First-principles data

Q: What does r2SCAN give for AuSi₄P₂ (C2/m)?
A: The density is 4.926 g/cm³, the mean distance to the nearest neighbour is 2.326 Å, the lattice constant a is 13.11 Å, the lattice constant b is 3.412 Å, the lattice constant c is 6.049 Å and the β of the conventional cell is 112.3 °.

Q: What does r2SCAN give for In₈CoZr₂ (P4/mmm)?
A: The density is 8.198 g/cm³, the mean distance to the nearest neighbour is 2.922 Å, the lattice constant a is 4.482 Å, the lattice constant c is 11.70 Å and the mean distance from the Zr site to its 12 nearest neighbours is 3.152 Å.